Q: What does HSE06 on r²SCAN geometries give for an O atom (bonded to 4 Ga; to 3 Ga without the defect; 3.72 Å from the defect) at an O vacancy (charge +2; the missing O was bonded to 3 Ga; nearest metals Ga at 2.3 Å, Ga at 2.3 Å, Ga at 2.9 Å, Ga at 3.0 Å and Zn at 3.3 Å) in amorphous ternary oxide containing gallium and zinc in a mole ratio of 5 to 1 (remark: such values missed their lab check; a learned potential made the glass; includes a lasting rearrangement of the glass)?
A: The ¹⁷O C_Q is -2.96 MHz.

Task: estimate the LAK on r²SCAN geometries result for an O atom (neighbours Ga at 1.81 Å (which has 4 O), Ga at 1.91 Å (4 O), Ga at 2.01 Å (6 O); 3.63 Å from the defect) at an O vacancy (charge 0; the missing O was bonded to 3 Ga; nearest metals Ga at 1.4 Å, Ga at 1.8 Å, Ga at 2.2 Å, Ga at 3.4 Å and Ga at 3.4 Å) in amorphous ternary oxide containing indium and gallium in a mole ratio of 1 to 5 (remark: such values missed their lab check; a learned potential made the glass).
Answer: ¹⁷O C_Q 5.22 MHz and asymmetry ηQ of the quadrupole coupling tensor 0.55

Task: estimate the LAK on r²SCAN geometries result for an O atom (bonded to 1 In, 1 Ga and 2 Zn; 2.56 Å from the defect) at two interstitial H from a split H2 (charge 0; as one H on metal and a hydroxyl; the metals nearest to either H are In at 1.9 Å, Zn at 2.4 Å, Zn at 2.4 Å, Zn at 2.5 Å and Zn at 2.5 Å) in a-InGaZnO (In:Ga:Zn = 2:1:2) (remark: such values missed their lab check; a learned potential made the glass).
Answer: ¹⁷O C_Q 3.29 MHz

Task: estimate the r2SCAN result for an O atom (of a hydroxyl; neighbours Ga at 2.01 Å (which has 5 O), In at 2.13 Å (5 O), In at 2.44 Å (6 O); H at 0.982 Å; 0.98 Å from the defect) at interstitial H (charge -1; as a hydroxyl; nearest metals Ga at 2.3 Å, Ga at 2.5 Å, In at 2.6 Å, Ga at 2.6 Å and In at 2.9 Å) in amorphous In-Ga oxide (In:Ga = 1:1) (remark: such values missed their lab check; a learned potential made the glass; metals trap two of the electrons, and in HSE06 such forms are almost never as stable as charge +1; includes a lasting rearrangement of the glass).
Answer: ¹⁷O C_Q -5.70 MHz and asymmetry ηQ of the quadrupole coupling tensor 0.55

Q: What does HSE06 on r²SCAN geometries give for an O atom (bonded to 1 In, 2 Ga and 1 Zn; 3.71 Å from the defect) at an O vacancy with one H 3.9 Å away (charge -1; as H on metal; the missing O was bonded to 1 In, 2 Ga and 1 Zn; the metals nearest to the vacant site are Ga at 1.8 Å, In at 2.0 Å, In at 2.2 Å, Zn at 2.5 Å and In at 3.2 Å) in amorphous In-Ga-Zn oxide (In:Ga:Zn = 1:2:1) (remark: such values missed their lab check; a learned potential made the glass; the structure isn't a minimum in HSE06; metals trap two of the electrons, and in HSE06 such forms are almost never as stable as charge +1)?
A: The ¹⁷O C_Q is 4.30 MHz.

Q: What does r2SCAN give for an O atom (bonded to 1 Ga and 2 Zn; to 1 In, 1 Ga and 2 Zn without the defect; 3.80 Å from the defect) at an O vacancy holding one H (charge -1; as H on metal; the missing O was bonded to 2 In, 1 Ga and 1 Zn; nearest metals Ga at 2.1 Å, In at 2.2 Å, Zn at 2.2 Å, In at 2.4 Å and Zn at 3.2 Å) in amorphous In-Ga-Zn oxide (In:Ga:Zn = 1:3:2) (remark: such values missed their lab check; a learned potential made the glass; it may ionize in a larger cell; metals trap two of the electrons, and in HSE06 such forms are almost never as stable as charge +1)?
A: The ¹⁷O C_Q is 2.19 MHz and the asymmetry ηQ of the quadrupole coupling tensor is 0.84.

Task: estimate the HSE06 on r²SCAN geometries result for an O atom (neighbours In at 2.02 Å (which has 4 O), In at 2.07 Å (5 O), In at 2.19 Å (5 O); 2.58 Å from the defect) at an O vacancy (charge +2; the missing O was bonded to 4 In; nearest metals In at 2.3 Å, In at 2.5 Å, In at 2.6 Å, In at 2.9 Å and In at 3.2 Å) in amorphous In-Ga-Zn oxide (In:Ga:Zn = 3:2:1) (remark: such values missed their lab check; a learned potential made the glass).
Answer: ¹⁷O C_Q 6.38 MHz and asymmetry ηQ of the quadrupole coupling tensor 0.35

Q: What does LAK on r²SCAN geometries give for an O atom (bonded to 1 In, 1 Ga and 2 Zn at 1.82 to 2.12 Å) in a-InGaZnO (In:Ga:Zn = 1:1:2) (quenched, defect-free, sample ID 8) (remark: such values missed their lab check; a learned potential made the glass)?
A: The ¹⁷O C_Q is -1.51 MHz.

Task: estimate the HSE06 on r²SCAN geometries result for an O atom (bonded to 4 In; 3.77 Å from the defect) at an O vacancy with one H 2.5 Å away (charge -1; as H on metal; the missing O was bonded to 2 In and 1 Ga; the metals nearest to the vacant site are In at 1.4 Å, Ga at 1.6 Å, In at 2.2 Å, In at 3.2 Å and In at 3.5 Å) in a-InGaZnO (In:Ga:Zn = 10:1:1) (remark: such values missed their lab check; a learned potential made the glass; metals trap two of the electrons, and in HSE06 such forms are almost never as stable as charge +1).
Answer: ¹⁷O C_Q 1.17 MHz

Task: estimate the LAK on r²SCAN geometries result for an O atom (bonded to 2 Ga and 1 Zn at 1.85 to 2.00 Å) in amorphous ternary oxide containing gallium and zinc in a mole ratio of 1 to 1 (quenched, defect-free, sample ID 8) (remark: such values missed their lab check; a learned potential made the glass).
Answer: ¹⁷O C_Q 5.01 MHz

Task: estimate the LAK on r²SCAN geometries result for an O atom (bonded to 1 In and 3 Zn; 2.88 Å from the defect) at an O vacancy (charge +2; the missing O was bonded to 2 In and 2 Zn; nearest metals Zn at 2.1 Å, In at 2.2 Å, In at 2.6 Å, Zn at 2.8 Å and Zn at 3.1 Å) in a-InGaZnO (In:Ga:Zn = 5:1:6) (remark: such values missed their lab check; a learned potential made the glass).
Answer: ¹⁷O C_Q 3.10 MHz

Task: estimate the r2SCAN result for an O atom (bonded to 1 In and 2 Ga; 2.91 Å from the defect) at an O vacancy (charge 0; the missing O was bonded to 2 In and 1 Ga; nearest metals Ga at 1.4 Å, In at 2.1 Å, In at 2.5 Å, Ga at 2.9 Å and Ga at 3.3 Å) in amorphous ternary oxide containing indium and gallium in a mole ratio of 1 to 2 (remark: such values missed their lab check; a learned potential made the glass).
Answer: ¹⁷O C_Q 4.50 MHz and asymmetry ηQ of the quadrupole coupling tensor 0.73

Q: What does LAK on r²SCAN geometries give for an O atom (bonded to 3 In and 1 Ga at 2.00 to 2.29 Å) in a-InGaZnO (In:Ga:Zn = 3:1:1) (quenched, defect-free, sample ID 5) (remark: such values missed their lab check; a learned potential made the glass)?
A: The ¹⁷O C_Q is 1.69 MHz.

Q: What does LAK on r²SCAN geometries give for an O atom (bonded to 3 In and 1 Zn at 2.10 to 2.28 Å) in amorphous ternary oxide containing indium and zinc in a mole ratio of 5 to 1 (quenched, defect-free, sample ID 7) (remark: such values missed their lab check; a learned potential made the glass)?
A: The ¹⁷O C_Q is 1.35 MHz.

Q: What does r2SCAN give for an O atom (bonded to 3 In and 1 Zn; to 2 In and 1 Zn without the defect; 3.24 Å from the defect) at an O vacancy (charge +2; the missing O was bonded to 2 In and 2 Zn; nearest metals In at 2.1 Å, In at 2.2 Å, Zn at 2.4 Å, Zn at 2.7 Å and Zn at 3.3 Å) in amorphous ternary oxide containing indium and zinc in a mole ratio of 1 to 1 (remark: such values missed their lab check; a learned potential made the glass)?
A: The ¹⁷O C_Q is 1.64 MHz and the asymmetry ηQ of the quadrupole coupling tensor is 0.89.

Q: What does LAK on r²SCAN geometries give for an O atom (bonded to 1 In and 3 Zn; 3.62 Å from the defect) at an O vacancy holding one H (charge -1; as H on metal; the missing O was bonded to 3 In and 1 Zn; nearest metals Zn at 1.8 Å, In at 1.9 Å, Zn at 2.0 Å, In at 2.8 Å and In at 3.7 Å) in amorphous ternary oxide containing indium and zinc in a mole ratio of 1 to 3 (remark: such values missed their lab check; a learned potential made the glass; it may ionize in a larger cell; metals trap two of the electrons, and in HSE06 such forms are almost never as stable as charge +1; includes a lasting rearrangement of the glass)?
A: The ¹⁷O C_Q is 1.79 MHz.